Simulation summary

According to HSE06 hybrid DFT, ZrO2 (polar orthorhombic, Pca2_1) co-doped with La on 6.25% and Sc on 6.25% of cation sites, with charge-compensating vacancies on 3.12% of the O sublattice (stress-free, one quasi-random Zr28La2Sc2O62 cell) (remark: not checked against measurements; a more distorted form of the stress-free polar phase is lower) has a bulk modulus (Voigt–Reuss–Hill average) of 192 GPa and a G_VRH of 88 GPa.
At the HSE06 hybrid DFT level, polar orthorhombic (Pca21) Hf0.5Zr0.5O2 with Y on 12.5% of the cation sites and Mo on 6.25% of the cation sites (stress-free, one quasi-random Hf13Zr13Y4Mo2O64 cell) (remark: not checked against measurements) shows a bulk modulus (Voigt–Reuss–Hill average) of 162 GPa and a G_VRH of 89 GPa.
At the r2SCAN+rVV10 level, Al,H-codoped polar orthorhombic ZrO2 (Pca2₁) with Al on 6.25% of cation sites and H on 3.12% of anion sites (stress-free, one quasi-random Zr30Al2O62H2 cell) (remark: not checked against measurements) shows a bulk modulus (Voigt–Reuss–Hill average) of 200 GPa and a G_VRH of 100 GPa.
According to DFT (PBEsol), Sc,H-codoped polar orthorhombic HfO2 (Pca2₁) with Sc on 6.25% of cation sites and H on 3.12% of anion sites (stress-free, one quasi-random Hf30Sc2O62H2 cell) (remark: not checked against measurements) has a bulk modulus (Voigt–Reuss–Hill average) of 215 GPa and a G_VRH of 109 GPa.
At the DFT-LDA level, praseodymium-doped Hf0.5Zr0.5O2 in the polar Pca2_1 phase, Pr on 6.25% of cation sites with compensating V_O on 1.56% of O sites (stress-free, one quasi-random Hf15Zr15Pr2O63 cell) (remark: not checked against measurements) shows a bulk modulus (Voigt–Reuss–Hill average) of 216 GPa and a G_VRH of 103 GPa.
At the r2SCAN meta-GGA level, Pca2₁ ZrO2 with Mg on 6.25% and Nb on 12.5% of the cation sites (stress-free, one quasi-random Zr26Nb4Mg2O64 cell) (remark: not checked against measurements) shows a bulk modulus (Voigt–Reuss–Hill average) of 178 GPa and a G_VRH of 96 GPa.
At the DFT-LDA level, silver-doped Hf0.5Zr0.5O2 in the polar Pca2_1 phase, Ag on 6.25% of cation sites with compensating V_O on 4.69% of O sites (stress-free, one quasi-random Hf15Zr15Ag2O61 cell) (remark: not checked against measurements) shows a bulk modulus (Voigt–Reuss–Hill average) of 201 GPa and a G_VRH of 85 GPa.
At the DFT-LDA level, Pca2₁ Hf0.5Zr0.5O2 with La on 3.12% and P on 3.12% of the cation sites (stress-free, one quasi-random Hf15Zr15LaPO64 cell) (remark: not checked against measurements) shows a bulk modulus (Voigt–Reuss–Hill average) of 213 GPa and a G_VRH of 100 GPa.